Simulation summary

Formula & Symmetry & Case & Functional & Remark & Result \\
\hline
a-InGaZnO (In:Ga:Zn = 4:1:1) & - & In atom (bonded to 5 O; 3.06 Å from the defect) at interstitial H (charge -1; as a hydroxyl; nearest metals Ga at 2.4 Å, In at 2.7 Å, In at 2.7 Å, In at 2.9 Å and In at 3.1 Å) & r²SCAN & such values missed their lab check, which had only other elements; a learned potential made the glass; metals trap two of the electrons, and in HSE06 such forms are almost never as stable as charge +1; includes a lasting rearrangement of the glass & C_Q(¹¹⁵In) -229 MHz; η (EFG) 0.50 \\
hexagonal tantalum(III) nitride & No. 187 & In interstitial migration & r²SCAN & not checked against measurements & barrier to migration parallel to the (001) plane 3.82 eV; upper limit on the migration energy for diffusion in all three dimensions 3.91 eV; highest saddle-point energy along the In diffusion path relative to bulk In 19.37 eV; true interstitial energy above the ground-state configuration on a host lattice site 0.54 eV; activation energy for migration as a true interstitial, with no stop on a host atom's site 3.27 eV \\